Calculated properties

KCrS2 (space group P-3m1), (10-10) surface, 9.3 Å film by r²SCAN → electron affinity 3.6 eV